We ran HSE06 on r2SCAN geometries on a Ga atom (bonded to 4 O; 2.45 Å from the defect) at interstitial H (charge -1; as H on metal; nearest metals Ga at 1.5 Å, Ga at 2.5 Å, Zn at 2.8 Å, Ga at 3.3 Å and Ga at 3.4 Å) in amorphous InGaZnO₄ with a low mass density of 5.53 g cm⁻³ (remark: such values missed their lab check; a learned potential made the glass; usually not the lowest form at this charge; includes a lasting rearrangement of the glass) and found that its ⁷¹Ga quadrupolar coupling constant C_Q is 12.2 MHz. We ran HSE06 on r2SCAN geometries on a Ga atom (bonded to 5 O; to 4 O without the defect; 3.62 Å from the defect) at an O vacancy holding one H (charge -1; as H on metal; the missing O was bonded to 3 Ga; nearest metals Ga at 1.5 Å, Ga at 1.7 Å, Ga at 2.2 Å, Ga at 2.9 Å and Ga at 3.4 Å) in a-Ga₂O₃ (remark: such values missed their lab check; a learned potential made the glass; metals trap two of the electrons, and in HSE06 such forms are almost never as stable as charge +1; includes a lasting rearrangement of the glass; the sign means little, as η is near 1) and found that its ⁷¹Ga quadrupolar coupling constant C_Q is -9.2 MHz. We ran HSE06 on r2SCAN geometries on a Ga atom (bonded to 4 O; to 5 O without the defect; 2.16 Å from the defect) at an O vacancy holding two H (charge +2; as one H on metal and a hydroxyl; the missing O was bonded to 1 In and 2 Ga; nearest metals Ga at 1.8 Å, In at 2.1 Å, Ga at 2.2 Å, In at 3.3 Å and Ga at 3.6 Å) in indium gallium oxide (amorphous, 1 In per 2 Ga) (remark: such values missed their lab check; a learned potential made the glass; the structure isn't a minimum in HSE06) and found that its ⁷¹Ga quadrupolar coupling constant C_Q is -24.3 MHz. When a Ga atom (bonded to 4 O at 1.77 to 1.90 Å) in amorphous InGaZnO_x (In/Ga/Zn molar ratio 2/1/3) (non-defective cell, melt-quench realization 2) is calculated with LAK on r2SCAN geometries (remark: such values missed their lab check; a learned potential made the glass), the ⁷¹Ga quadrupolar coupling constant C_Q is -15.0 MHz.